DFT results

| crystal | symmetry | case | theory | remark | result |
|---|---|---|---|---|---|
| Y2Pt4InAl | No. 164 | - | OFR2 | - | density of states within about 0.2 eV of the Fermi level 0.527 states/eV per atom |
| Sc2VIr5B2 | No. 127 | carbon substituting for boron, 1 in 8 | DFT-r2SCAN | - | density of states within about 0.4 eV of the Fermi level 0.375 states/eV per atom; spin polarisation near the Fermi level 40.55 %; largest spin moment on one atom 1.308 μB |
| copper zinc tin sulfide | No. 82 | - | DFT-HSE06 | - | calculated widest gap near the Fermi level 1.430 eV; calculated gap between filled and empty levels 1.430 eV |
| Ru3Ir2Ni | No. 156 | (11-20) slab, 4.0 Å film | r2SCAN+rVV10 | - | density of states within about 0.2 eV of the Fermi level 1.657 states/eV per atom |
| HfMnIr2 | No. 225 | neutral hafnium-site vacancy, 32-atom cell | DFT-r2SCAN | - | mean outward shift of the defect site's first shell of neighbours -0.034 Å; largest shift of a host atom 0.069 Å |
| Zr2NbAu | No. 123 | - | BEEF-vdW | - | density of states within about 0.4 eV of the Fermi level 1.044 states/eV per atom |
| Sc2O2ClBr | No. 25 | nanosheet, 1 layer | rVV10 | - | mean electron mass 1.21 electron masses |
| RhBi2 | No. 2 | - | v2-sregTM | - | density of states within about 0.4 eV of the Fermi level 0.316 states/eV per atom |
| thallium metaphosphate | No. 14 | (001) slab, 6.0 Å film | N12 | - | electron affinity 2.32 eV |
| calcite-type ferric borate | - | neutral oxygen-site vacancy, 40-atom cell | DFT-PBEsol | - | net spin moment of the cell 0.009 μB |
| Sb2SeTe2 | No. 2 | neutral antimony-site vacancy (next to 2 Se and 4 Te), 30-atom cell, from the pure elements | rev-vdW-DF2 | - | defect formation energy 1.53 eV |
| monoclinic lanthanum tantalate | - | hafnium substituting for lanthanum, 1 in 4 | WC | doubtful: it includes the strain energy of another functional's geometry | substitution energy 1.94 eV |